m-ZrO2, (010) surface, slab thickness = 10.4 Å by PBE (remark: doubtful: it includes the strain energy of another functional's geometry) → surface energy σ 2.28 J/m2 [measured: ZrO2 (monoclinic, P21/c): mean surface energy = 2.9 J/m² (surface enthalpy, hydrated surface, averaged over facets, calorimetry on nanoparticles)]
orthorhombic Ti2Pd3 (#63), (001) surface, slab thickness = 6.8 Å by PBE (remark: doubtful: it includes the strain energy of another functional's geometry) → surface energy σ 1.60 J/m2
gamma-TiAl (P4/mmm), (110) surface, 8.0 Å film by SevenNet-l3i5 (machine-learned potential) → surface energy σ 1.51 J/m2
monoclinic FeNiB2 (#11), (010) surface, slab thickness = 9.1 Å by PBEsol (remark: doubtful) → surface energy σ 3.31 J/m2
MgZnO2 (P3m1), (11-20) surface, 6.5 Å film by PET-MAD-S 1.6 (machine-learned potential) → surface energy σ 1.34 J/m2
cubic AlSb, (110) surface, slab thickness = 4.4 Å by PET-OMAD-S (machine-learned potential) → surface energy σ 0.55 J/m2
orthorhombic TiSnTe4 (#74), (110) surface, slab thickness = 5.7 Å by PET-OMAD-S (machine-learned potential) → surface energy σ 0.26 J/m2
monoclinic BaCO3 (#12), (100) surface, slab thickness = 13.5 Å by MACE-MPA-0 (machine-learned potential) → surface energy σ 0.41 J/m2